{"compound": "C32H28Co3N6O10", "space_group": "P-1, #2", "method": "r²SCAN+rVV10", "minimum hydrogen–oxygen bond distance d_min [angstrom]": 0.97, "minimum nitrogen–hydrogen bond distance d_min [angstrom]": 1.03, "minimum hydrogen–carbon bond distance d_min [angstrom]": 1.08, "minimum carbon–oxygen bond distance d_min [angstrom]": 1.24, "minimum nitrogen–carbon bond distance d_min [angstrom]": 1.33, "nearest-neighbour spacing d(C–C) [angstrom]": 1.38}
{"compound": "MgPt3", "space_group": "Cmmm, #65", "method": "r2SCAN", "minimum magnesium–platinum bond distance d_min [angstrom]": 2.76, "nearest-neighbour spacing d(Pt–Pt) [angstrom]": 2.76}